With transition-state theory on RPBE with PBEsol's prefactor, we obtain for a single Al adatom at a B-type step on Al(111) with Ti in every other edge site (remark: the same calculation in r2SCAN+rVV10 missed its lab check on barriers; the slab's magnetism may be an artefact; the added element's arrangement is assumed; the prefactor is assumed, and may be tenfold off) a ledge-diffusion hop rate per path along the step bottom at 25 °C of 4.5e+06 s⁻¹, a ledge-diffusion hop rate per path along the step bottom at 100 °C of 6.6e+07 s⁻¹, a ledge-diffusion hop rate per path along the step bottom at 250 °C of 1.4e+09 s⁻¹ and a ledge-diffusion hop rate per path along the step bottom at 400 °C of 7.7e+09 s⁻¹.
With transition-state theory on r2SCAN+rVV10, we obtain for a single Sn adatom at a close-packed step of Mo(110) (remark: this method missed its lab check on barriers; the slab's magnetism may be an artefact) a ledge-diffusion hop rate per path along the step bottom at 25 °C of 200000 s⁻¹, a ledge-diffusion hop rate per path along the step bottom at 100 °C of 5e+06 s⁻¹, a ledge-diffusion hop rate per path along the step bottom at 250 °C of 2e+08 s⁻¹ and a ledge-diffusion hop rate per path along the step bottom at 400 °C of 1.5e+09 s⁻¹.